Task: estimate the mTASK result for InAl$_{3}$BSb$_{5}$ in R3m, No. 160.
Answer: computed electronic band gap 0.00 eV

Task: estimate the r2SCAN+D3(BJ) result for CCl$_{2}$F$_{3}$I in Cmce, No. 64 (uniaxially strained by +1.2% along [001]).
Answer: computed electronic band gap 2.44 eV

Task: estimate the hybrid DFT (HSE06) result for Cs$_{2}$HgS$_{2}$ in C2/m, No. 12.
Answer: computed electronic band gap 3.02 eV

Task: estimate the hybrid DFT (HSE06) result for ScAgZnAl in F$\bar{4}$3m, No. 216 (in the ScCuZnAl lattice).
Answer: computed electronic band gap 0.00 eV